* YLa$_{3}$S$_{4}$ (No. 12): r2SCAN meta-GGA interband ε$_{2}$ at 3 eV 1.8, interband ε$_{2}$ at 5 eV 3.9
* Pd$_{4}$Y$_{5}$Si$_{6}$ (No. 71): r2SCAN meta-GGA interband ε$_{2}$ at 3 eV 13, interband ε$_{2}$ at 5 eV 8.9
* CuNiBaP$_{2}$ (No. 119): r2SCAN meta-GGA interband ε$_{2}$ at 0.5 eV 48, interband ε$_{2}$ at 0.75 eV 26, interband ε$_{2}$ at 1 eV 14, interband ε$_{2}$ at 1.25 eV 7.8, interband ε$_{2}$ at 1.5 eV 5.7, interband ε$_{2}$ at 2 eV 4.9
* Tb2BiO2 (I4/mmm): r2SCAN meta-GGA interband ε$_{2}$ at 3 eV 1.4, interband ε$_{2}$ at 5 eV 8.8
* AlCu$_{3}$ (No. 47): r2SCAN meta-GGA interband ε$_{2}$ at 0.5 eV 40, interband ε$_{2}$ at 0.75 eV 21, interband ε$_{2}$ at 1 eV 17, interband ε$_{2}$ at 1.25 eV 14, interband ε$_{2}$ at 1.5 eV 10, interband ε$_{2}$ at 2 eV 4.8
* SrMg2In (Cmcm): r2SCAN meta-GGA interband ε$_{2}$ at 0.5 eV 56, interband ε$_{2}$ at 0.75 eV 50, interband ε$_{2}$ at 1 eV 29, interband ε$_{2}$ at 1.25 eV 21, interband ε$_{2}$ at 1.5 eV 20, interband ε$_{2}$ at 2 eV 16
* In$_{3}$Ru$_{2}$Sc$_{3}$ (No. 189): r2SCAN meta-GGA interband ε$_{2}$ at 0.5 eV 116, interband ε$_{2}$ at 0.75 eV 75, interband ε$_{2}$ at 1 eV 45, interband ε$_{2}$ at 1.25 eV 26, interband ε$_{2}$ at 1.5 eV 21, interband ε$_{2}$ at 2 eV 15
* Au$_{2}$EuSi$_{2}$ (No. 139): r2SCAN meta-GGA interband ε$_{2}$ at 3 eV 14, interband ε$_{2}$ at 5 eV 5.9
* PuGa2 (P6/mmm): r2SCAN meta-GGA interband ε$_{2}$ at 3 eV 15, interband ε$_{2}$ at 5 eV 11
* HfCoAs (Pnma): r2SCAN meta-GGA interband ε$_{2}$ at 3 eV 16, interband ε$_{2}$ at 5 eV 9.4
* Ir$_{5}$BaSi$_{3}$ (No. 63): r2SCAN meta-GGA interband ε$_{2}$ at 3 eV 14, interband ε$_{2}$ at 5 eV 6.3
* CaLa2MgCo (P4/mmm): r2SCAN meta-GGA interband ε$_{2}$ at 3 eV 8.5, interband ε$_{2}$ at 5 eV 3.6
* Zn$_{3}$Au$_{2}$ (No. 43): r2SCAN meta-GGA interband ε$_{2}$ at 0.5 eV 84, interband ε$_{2}$ at 0.75 eV 94, interband ε$_{2}$ at 1 eV 60, interband ε$_{2}$ at 1.25 eV 47, interband ε$_{2}$ at 1.5 eV 39, interband ε$_{2}$ at 2 eV 28
* ZnCaSb$_{2}$ (No. 139): r²SCAN+rVV10 interband ε$_{2}$ at 3 eV 31, interband ε$_{2}$ at 5 eV 9.7
* La8PtAg2 (C2/m): r2SCAN meta-GGA interband ε$_{2}$ at 3 eV 7.8, interband ε$_{2}$ at 5 eV 5.1
* InVRu$_{2}$ (No. 123): r2SCAN meta-GGA interband ε$_{2}$ at 3 eV 33, interband ε$_{2}$ at 5 eV 10
* ZnAgBa$_{2}$ (No. 123): r2SCAN meta-GGA interband ε$_{2}$ at 3 eV 7.0, interband ε$_{2}$ at 5 eV 3.5
* Ga$_{6}$NbTi (No. 123): r2SCAN meta-GGA interband ε$_{2}$ at 3 eV 35, interband ε$_{2}$ at 5 eV 17
* GaIn$_{6}$Mg$_{2}$ (No. 12): r2SCAN meta-GGA interband ε$_{2}$ at 0.5 eV 223, interband ε$_{2}$ at 0.75 eV 138, interband ε$_{2}$ at 1 eV 92, interband ε$_{2}$ at 1.25 eV 63, interband ε$_{2}$ at 1.5 eV 39, interband ε$_{2}$ at 2 eV 16
* NiTbB$_{4}$ (No. 139): r2SCAN meta-GGA interband ε$_{2}$ at 3 eV 9.5, interband ε$_{2}$ at 5 eV 7.5
* rhombohedral AuSn₂Te (R3̄m): r²SCAN+rVV10 interband ε$_{2}$ at 0.5 eV 57, interband ε$_{2}$ at 0.75 eV 42, interband ε$_{2}$ at 1 eV 54, interband ε$_{2}$ at 1.25 eV 52, interband ε$_{2}$ at 1.5 eV 37, interband ε$_{2}$ at 2 eV 24
* LaPd5In2 (Immm): r2SCAN meta-GGA interband ε$_{2}$ at 0.5 eV 34, interband ε$_{2}$ at 0.75 eV 31, interband ε$_{2}$ at 1 eV 30, interband ε$_{2}$ at 1.25 eV 21, interband ε$_{2}$ at 1.5 eV 18, interband ε$_{2}$ at 2 eV 20
* Al$_{2}$GaAg$_{5}$ (No. 55): r2SCAN meta-GGA interband ε$_{2}$ at 0.5 eV 82, interband ε$_{2}$ at 0.75 eV 53, interband ε$_{2}$ at 1 eV 36, interband ε$_{2}$ at 1.25 eV 27, interband ε$_{2}$ at 1.5 eV 21, interband ε$_{2}$ at 2 eV 16
* NiCu$_{2}$Ge (No. 139): r2SCAN meta-GGA interband ε$_{2}$ at 3 eV 8.4, interband ε$_{2}$ at 5 eV 8.9
* Zn$_{3}$NiLa (No. 63): r2SCAN meta-GGA interband ε$_{2}$ at 3 eV 10, interband ε$_{2}$ at 5 eV 5.0
* SrMgTiPt2 (I-4m2): r2SCAN meta-GGA interband ε$_{2}$ at 3 eV 9.5, interband ε$_{2}$ at 5 eV 7.2
* YCu2 (P6/mmm): r2SCAN meta-GGA interband ε$_{2}$ at 3 eV 9.9, interband ε$_{2}$ at 5 eV 4.7
* BaCaPd4 (F-43m): r2SCAN meta-GGA interband ε$_{2}$ at 3 eV 12, interband ε$_{2}$ at 5 eV 5.5
* BaPdZnGe2 (I-4m2): r2SCAN meta-GGA interband ε$_{2}$ at 3 eV 11, interband ε$_{2}$ at 5 eV 7.4
* clathrate-II Na$_{2}$CsGe$_{17}$: r2SCAN meta-GGA interband ε$_{2}$ at 0.5 eV 54, interband ε$_{2}$ at 0.75 eV 20, interband ε$_{2}$ at 1 eV 8.2, interband ε$_{2}$ at 1.25 eV 3.9, interband ε$_{2}$ at 1.5 eV 2.4, interband ε$_{2}$ at 2 eV 3.2
* InZn$_{3}$Sb$_{3}$ (No. 148): r²SCAN+rVV10 interband ε$_{2}$ at 0.5 eV 53, interband ε$_{2}$ at 0.75 eV 32, interband ε$_{2}$ at 1 eV 27, interband ε$_{2}$ at 1.25 eV 18, interband ε$_{2}$ at 1.5 eV 17, interband ε$_{2}$ at 2 eV 17
* Sn$_{3}$AlIn$_{2}$Y$_{2}$ (No. 47): r2SCAN meta-GGA interband ε$_{2}$ at 0.5 eV 109, interband ε$_{2}$ at 0.75 eV 62, interband ε$_{2}$ at 1 eV 44, interband ε$_{2}$ at 1.25 eV 31, interband ε$_{2}$ at 1.5 eV 28, interband ε$_{2}$ at 2 eV 23